{"compound": "Hf2(CN2)N2", "space_group": "P-3m1, trigonal", "system": "Si_N, on the 2c site with fractional coordinates (0, 0, 0.15)", "method": "r2SCAN with HSE06 band edges", "remark": "further charges may be stable", "no-phonon line energy for hole trapping by the defect in charge state -1 [eV]": 2.19, "lattice relaxation energy for hole capture by the -1 charge state [eV]": 0.96, "mean phonon energy Eph for capture of a hole by the -1 charge state [meV]": 51, "classical hole capture barrier from the configuration coordinate diagram (initial charge -1) [eV]": 0.39, "peak photon energy emitted if hole capture by the -1 charge state is radiative [eV]": 1.23, "emission bandwidth at room temperature for hole capture by a center of charge -1 [eV]": 0.60}